Simulation summary

At the PBE+D4 level, sillimanite (Al2SiO5) (space group Pnma) shows a mh* (harmonic average over directions) of 2.443 m_e.
At the DFT (PBEsol) level, orthorhombic Ti₂SrBaO₆ (space group Amm2, orthorhombic) (remark: doubtful) shows a mh* (harmonic average over directions) of 1.240 m_e.
According to DFT (PBEsol), Ba4Ti2PtO10 (space group Cmce) (+2% uniaxial strain along [010]) (remark: doubtful) has a mh* (harmonic average over directions) of 2.468 m_e.
At the DFT (PBEsol) level, orthorhombic Hf₃GeO₈ (space group Amm2, orthorhombic) (remark: doubtful) shows a mh* (harmonic average over directions) of 1.567 m_e.
At the PBE+D3(BJ) level, GaB5N4P2 (space group Amm2) (remark: doubtful: the gap is so narrow that the bands may be inverted) shows a mh* (harmonic average over directions) of 0.516 m_e.
According to r2SCAN+D3(BJ), Mg6ZnS7 (space group R-3m) (+2% uniaxial strain along [0001]) has a mh* (harmonic average over directions) of 0.968 m_e.
At the PBEsol+D3 level, monoclinic ZnMg₂CdO₄ (space group Pm, monoclinic) (sheared by +3.38% between the [010] and [001] axes) shows a mh* (harmonic average over directions) of 1.012 m_e, an E(ε) − E(0) of 1.201 meV per atom and a tangential stress of 0.901 GPa.
At the DFT (PBEsol) level, Mg3ZnO4 (space group Imm2) (-2% uniaxial strain along [100]) shows a mh* (harmonic average over directions) of 1.911 m_e, an E(ε) − E(0) of 1.029 meV per atom and a uniaxial stress (tension positive) of -1.746 GPa.